We ran r²SCAN0 on Al10ZnO16 (No. 160) and found that its high-frequency dielectric constant is 2.88, its frequency of the lowest-lying optic mode at the zone centre is 142 cm⁻¹ and its highest Γ-point phonon frequency including LO–TO splitting is 956 cm⁻¹.
When GePN3 (No. 4) is calculated with r²SCAN with independent particles and HSE06's gap, the Abbe coefficient is 40.2, the polarization-dependent absorption edge shift is 0.12 eV, the IPA optical dielectric constant is 4.07, the theoretical maximum solar cell efficiency for a film 500 nm thick is 0.0 % and the α(589 nm) is 0.00 per μm.
When BiTl2Au (No. 63) is calculated with r²SCAN+rVV10, the D_calc is 12.53 g cm⁻³, the formation energy ΔE_cp relative to the most competing phases is 60 meV per atom, the cohesive energy of the solid is 2.74 eV atom⁻¹ and the N(E_F) is 0.44 per eV per atom.
We ran r²SCAN+rVV10 on Mg8Dy3 (No. 166) (remark: 4f moments left out) and found that its magnetic moment per atom is 0.00 Bohr magnetons per atom.